DFT results

PBEsol gives H-for-O substitution in the TaN(001)/a-SiO₂/TaN(001) stack (excess O: 4.0 nm⁻²) (2.6 Å from the electrode's outer plane at interface 1, at a site bonded to 1 Si + 1 Ta, 8.0×10¹³ per cm²) (remark: one site in one model; only its sign was checked against measurements) a change in electron barrier height, ΔΦ_B,n (positive = higher EWF) of -0.19 eV.
PBEsol predicts that Si substituting for Hf in a stack of monoclinic HfO₂(010) sandwiched between W(110) electrodes with 5.6 extra O atoms/nm² (2.0 Å from the electrode's outer plane at interface 1, at a site bonded to 6 O, 9.4×10¹³ per cm²) (remark: one site in one model; includes another atom's leaving its site; includes a wider rearrangement of the stack; another form of the defect shifts it differently; only its sign was checked against measurements) has a change in electron barrier height, ΔΦ_B,n (positive = higher EWF) of 0.23 eV.